{"formula": "white tin (Sn)", "case": "+0.8% equibiaxial strain in (100)", "xc": "LDA", "density of states within about 0.2 eV of the Fermi energy [states/eV per atom]": 0.444, "mean carrier speed at the Fermi energy [10⁵ m/s]": 13.06, "strain energy Es [meV/atom]": 0.714, "average in-plane normal stress (+ tensile, − compressive) [GPa]": 0.627}
{"formula": "CaCu4In", "sg": "F-43m", "case": "uniaxial strain ∥ [001]: -1.5%", "xc": "PET-OMat-S (machine-learned potential)", "remark": "without LO-TO splitting", "highest phonon wavenumber at q = 0 (without LO–TO splitting) [cm^-1]": 246}
{"formula": "Ba2MgS2I2", "sg": "I4/mmm", "xc": "BLYP+D3(BJ)", "directionally averaged hole effective mass (harmonic mean) [m0]": 0.871, "modulus of rigidity (Hill average) [GPa]": 20.50, "VRH-averaged elastic modulus E [GPa]": 51.96, "elastic stiffness constant C11 [GPa]": 73.59, "elastic stiffness constant C12 [GPa]": 29.69}
{"formula": "BaZnPt2O6", "sg": "Amm2", "xc": "MACE-MPA-0 (machine-learned potential)", "lowest zone-center optical phonon frequency (negative if imaginary) [cm^-1]": 66.14}
{"formula": "Nd6IrO12", "sg": "R-3", "xc": "SevenNet-0 (machine-learned potential)", "formation energy from the elements [eV atom⁻¹]": -2.86}
{"formula": "FeC2N2S2", "sg": "C2/m", "xc": "rVV10", "remark": "not the ground state; without LO-TO splitting", "highest phonon wavenumber at q = 0 (without LO–TO splitting) [cm^-1]": 2049}
{"formula": "Mn2GeSe4", "sg": "I-42m", "xc": "PBEsol", "unit cell dimension a [Å]": 5.512, "c lattice constant [Å]": 10.99, "density [g/cm3]": 4.956, "mean NN distance [Å]": 2.410, "experiment": "Mn2GeSe4 (orthorhombic): density 5.062 g/cm³ (X-ray density from lattice parameters)"}
{"formula": "Mg3Zr2Ru", "sg": "P4/mmm", "xc": "optB88-vdW", "density of states within about 0.2 eV of the Fermi energy [states/eV per atom]": 0.951}
{"formula": "CdMg3S2Te2", "sg": "Pm", "case": "+1.5% equibiaxial strain in (001)", "xc": "r2SCAN", "calculated band gap [eV]": 1.53}
{"formula": "In3GaAlN5", "sg": "R3m", "xc": "r2SCAN", "unit cell dimension a [Å]": 3.369, "c lattice constant [Å]": 41.77, "density [g/cm3]": 6.204, "mean NN distance [Å]": 2.024}
{"formula": "LiSnAs", "sg": "P63mc", "xc": "PET-OMAD-S (machine-learned potential)", "remark": "doubtful: it relaxed to a cell whose proportions differ from the given one's by over 8%", "volume [A^3/atom]": 21.2}
{"formula": "SnCu", "sg": "P6/mmm", "xc": "r2SCAN", "(ρλ)_c [10⁻¹⁶ Ω m²]": 12.17, "relative energy vs. the P63/mmc polymorph [meV/atom]": 110.5}